Zn₂GeO₄ in P4₁22, tetragonal (at 300 kelvin) was studied in r²SCAN, where its a-axis lattice thermal conductivity equals 11 W/(m·K), its lattice thermal conductivity along [010] equals 11 W/(m·K) and its lattice thermal conductivity along the c axis equals 12 W/(m·K).
In₂SnO₅ in Cmcm, orthorhombic (at 600 kelvin) was studied in r²SCAN, where its a-axis lattice thermal conductivity equals 3.9 W/(m·K), its lattice thermal conductivity along [010] equals 3.2 W/(m·K) and its lattice thermal conductivity along the c axis equals 5.2 W/(m·K).